Calculated properties

| Crystal | Space group | System | Functional | Remark | Strain energy at 17.5% tensile strain [meV/atom] | Strain energy at 20% tensile strain [meV/atom] | Strain energy at 22.5% tensile strain [meV/atom] | Strain energy at 25% tensile strain [meV/atom] | Strain energy at 27.5% tensile strain [meV/atom] | Strain energy at 30% tensile strain [meV/atom] |
|---|---|---|---|---|---|---|---|---|---|---|
| MoP | P-6m2, hexagonal | WC-type structure, in tension along [0001], other stresses relaxed | r²SCAN | past the first instability in r2SCAN | 377.7 | 456.9 | 537.9 | 620.8 | 705.5 | 792.2 |